Simulation summary

formula	symmetry	system	functional	remark	maximum zone-center phonon frequency (no LO-TO splitting) [1/cm]
BeAg2SnSe4	I-42m, #121	-	PBEsol	without LO-TO splitting	501
La2ZnAl3	R-3m	-	PET-MAD-S 1.6 (machine-learned potential)	without LO-TO splitting	265
Y3AsBi2	P-3m1	on the lattice of Y3PBi2	MACE-MPA-0 (machine-learned potential)	without LO-TO splitting	175
LaOBr	P4/nmm	-	LDA+SOC	without LO-TO splitting	451
VSbO5	P4/nmm	-	HSE06+D3	without LO-TO splitting	1100
CaAg2	Imma	-	r2SCAN	without LO-TO splitting	188
AuMnS2	R-3m, #166	same cell size and shape as AuCoS2	HSE06	doubtful: the cells may be in different spin or electronic states, so their differences needn't come from the stated change; without LO-TO splitting	523
Rb2CuAuC4	Pmmm	at 0.5 GPa	Hartree-Fock+SOC	without LO-TO splitting	2255